First-principles data

PET-OMAD-S (machine-learned potential) run on In2BrI (space group Cm, No. 8), (001) in-plane biaxial strain of -1% finished: cell volume per atom = 32.3 Å³/atom
MACE-MPA-0 (machine-learned potential) run on ScPb2NbO6 (space group Amm2), +2% biaxial strain in the (001) plane finished: cell volume per atom = 14.9 Å³/atom
GFN1-xTB (tight binding) run on W3MoS8 (space group P-6m2, No. 187), (0001) in-plane biaxial strain of +2.4% finished: cell volume per atom = 17.8 Å³/atom
r2SCAN run on Al3B5N8 (space group Cm, No. 8), uniaxial strain ε = -1% along [100] finished: cell volume per atom = 7.5 Å³/atom